Computed values

BiMg2Ba2AsH2 [P2_1/m] by MS-PBEl → volume 25.5 Å³/atom
In3P2As [C2] by DFT (PBEsol) → theoretical band gap 0.23 eV
Pd3Pt3GeSi2 [P3], neutral platinum-on-palladium antisite, calculated in a cell of 27 atoms by DFT (r2SCAN) → density of states within about 0.4 eV of the Fermi level 0.205 states/eV per atom
MoTe2, V substituting for Mo in a sheet, 1 in 12 by r²SCAN+D3(BJ)-ATM → work function 5.07 eV
(010)-oriented Al2GaAs2Sb surface [Imm2], 18.5 Å thick by hybrid DFT (HSE06) → ionization potential 5.11 eV
gold (Au) [R-3m] by optPBE-vdW → density of states within about 0.2 eV of the Fermi level 0.299 states/eV per atom, mean Fermi velocity 12.88 10⁵ m/s
Ag2SnTiS4 [Pmn21] by DFT-LDA (remark: doubtful) → hole mass (harmonic mean over directions) 0.980 m_e
Hg2Cd3ZnS4Se2 [P1] by PET-OMat-S (machine-learned potential) → transverse speed of sound in a polycrystal 1.775 km/s, elastic Debye temperature 199.1 K